Computed values

| Crystal | Space group | Functional | Calculated electronic band gap [eV] |
|---|---|---|---|
| monoclinic Al3GaY2N6 | No. 8 | HSE06@PBE | 3.15 |